Calculated properties

Within HSE06 on r2SCAN geometries, an O atom (bonded to 2 Ga and 1 Zn; 2.95 Å from the defect) at an O vacancy (charge +2; the missing O was bonded to 2 Ga and 1 Zn; nearest metals Ga at 2.3 Å, Zn at 2.6 Å, Ga at 3.0 Å, Ga at 3.4 Å and Zn at 3.4 Å) in InGaZnO4 (amorphous) (remark: such values missed their lab check; a learned potential made the glass) is found to have a nuclear quadrupole coupling constant C_Q of ¹⁷O of 5.90 MHz.